We ran DFT (r2SCAN) on an As–Cl defect pair (As_Si–Cl_C) in 4H-silicon carbide (4H polytype, charge +1, Cs symmetry, atom: the defect's Cl, with 3 Si and 1 As as neighbours) and found that its Einstein frequency along the stiffest axis (all other atoms fixed) is 308 1/cm, its single-atom vibrational frequency along the axis of intermediate stiffness with all other atoms frozen is 296 1/cm and its single-atom vibrational frequency in the softest direction with all other atoms frozen is 252 1/cm.

When a Si–Zn defect pair (Si_Al–Zn_Al) in w-aluminum nitride (charge +1, C1 symmetry, atom: the defect's Si, with 4 N as neighbours) is calculated with RPBE at r2SCAN's lattice, the Einstein frequency along the stiffest axis (all other atoms fixed) is 570 1/cm.

We ran DFT (r2SCAN) on a La–N defect pair (La_Hf–N_O) in polar orthorhombic hafnium oxide [Pca2₁] (charge +2, at a 3-fold site of O, C1 symmetry, atom: the defect's N, with 2 O, 2 Hf and 1 La as neighbours) and found that its Einstein frequency along the stiffest axis (all other atoms fixed) is 762 1/cm, its single-atom vibrational frequency along the axis of intermediate stiffness with all other atoms frozen is 646 1/cm and its single-atom vibrational frequency in the softest direction with all other atoms frozen is 466 1/cm.